Simulation summary

According to r2SCAN, ZnSiN₂ [P4₁2₁2] has a bulk modulus of 209 GPa.
At the LDA level, NiCu₂Ge [Pmmn] shows a bulk modulus of 190 GPa.